* In<sub>2</sub>OY<sub>4</sub> (No. 139), element: O: r²SCAN, harmonic lowest zone-centre optical mode frequency calculated with r2SCAN (negative if imaginary) 56 cm^-1, highest q = 0 phonon frequency from the analytic part of the r2SCAN dynamical matrix 410 cm^-1, lowest wavenumber of the cell-doubling phonons calculated with r2SCAN (negative if imaginary) 20 cm^-1, wavenumber of the largest imaginary mode at the r²SCAN level (written as negative, 0 if absent) 0 cm^-1, phonon cutoff frequency from r2SCAN 450 cm^-1, average phonon frequency ⟨ω⟩ calculated with r2SCAN 148 cm^-1
* BCd<sub>2</sub>CuSe<sub>4</sub> (No. 82): HSE06 V/N 22.3 Å3/atom
* ordered BeTe<sub>0.6</sub>Se<sub>0.4</sub> (No. 5): r²SCAN+rVV10 shear elastic modulus 48 GPa, elastic modulus 116 GPa
* NiO<sub>4</sub>Te(010) surface (No. 14): r²SCAN surface energy per unit area 1.14 J/m2
* Al<sub>10</sub>Fe<sub>2</sub>Y (No. 63): LDA magnetic moment per atom 0.00 Bohr magnetons per atom
* P2 Pd1 Sm2 (No. 194): r²SCAN V/N 21.7 Å3/atom
* Ag<sub>2</sub>O<sub>3</sub>Si (No. 19): Boltzmann equation in r²SCAN fraction of the phonon thermal conductivity carried by interband tunneling at 300 K (r2SCAN BTE) 29.08 %, κ<sub>ph</sub> anisotropy (most conductive over least conductive direction) at T = 300 K in r2SCAN 1.83, κ<sub>lat</sub> along the lowest-conductivity axis (T = 300 K, r²SCAN) 1.08 W/mK, mode-averaged phonon linewidth normalized by frequency at 300 K with the r2SCAN meta-GGA 4.3 %, Tr(κ<sub>L</sub>)/3 at 300 K from DFT (r2SCAN) and the Boltzmann transport equation 1.49 W/mK
* BiInPt<sub>2</sub> (No. 187): the bands' velocities (r²SCAN, with PBEsol's spin-orbit correction) Drude plasma frequency from r2SCAN, SOC-corrected where applicable 5.78 eV